Calculated properties

r2SCAN meta-GGA predicts that LiH3F4 (space group R-3c) has a main component Vzz of the EFG tensor at Li of -0.031 ×10²¹ V/m², an EFG asymmetry parameter η at the Li site of 0.00, a magnitude of the Li quadrupole coupling constant of 0.030 MHz, a highest Li NQR frequency of 0.015 MHz, a main component Vzz of the EFG tensor at H of 1.94 ×10²¹ V/m² and an EFG asymmetry parameter η at the H site of 0.08.
r2SCAN meta-GGA gives Pt6VTa (space group P4/mmm) a ħω_p of 2.52 eV, a Fermi velocity vF (rms) of 3.53 ×10⁵ m/s, a ρ·λ of 34.2 ×10⁻¹⁶ Ω m², a smallest principal plasma frequency of 2.34 eV, an ωp,max of 2.60 eV and a resistivity–mean free path product along the best axis of 32.0 ×10⁻¹⁶ Ω m².
r2SCAN meta-GGA gives ZnAu3Ti2 (space group P-3m1) a DOS at EF of 0.57 per eV per atom.
r2SCAN meta-GGA gives Al2Cu2Ca (space group I4/mmm) a bare intraband plasma frequency ħω_p of 6.62 eV, a minimum unscreened plasma energy over polarizations of 6.47 eV, an energy of the lowest plasmon mode of 12.62 eV, a localised surface plasmon Q factor (−ε1/ε2) for 633 nm light of 1.3, an opaque-surface solar absorptance α_sol of 25 % and a luminous transmittance of a 10 nm thick film of 40 %.
r2SCAN+rVV10 predicts that C26H24N6O8 (space group P-1) has an average atomic basin volume of carbon from Bader analysis of 9.0 Å³, an average atomic basin volume of hydrogen from Bader analysis of 5.0 Å³, an average atomic basin volume of oxygen from Bader analysis of 16.4 Å³ and an average atomic basin volume of nitrogen from Bader analysis of 11.1 Å³.
r2SCAN meta-GGA predicts that Al5GaRu6 (space group Immm) has a CIELAB lightness L* of 62, a color coordinate a* of 31, a b* of -5 and a C* value in CIELAB color space of 31.
r2SCAN meta-GGA gives YCu2Ge2 (space group I4/mmm) (remark: metallic, and in good metals electrons carry most of the heat) an electronic thermal conductivity LσT at 300 K (Wiedemann–Franz) of 53 W m-1 K-1, a B/G of 1.80, a longitudinal acoustic velocity of 5.18 km/s, a transverse wave speed cT of 2.93 km/s, an average sound speed v_avg of 3.25 km/s, a θD of 379 K and a minimum phonon thermal conductivity of 0.94 W m-1 K-1.
HSE06 hybrid DFT gives CsCaN3O6 (space group R3) a calculated minimum direct band gap of 4.72 eV and a calculated electronic band gap Eg with SOC included of 4.65 eV.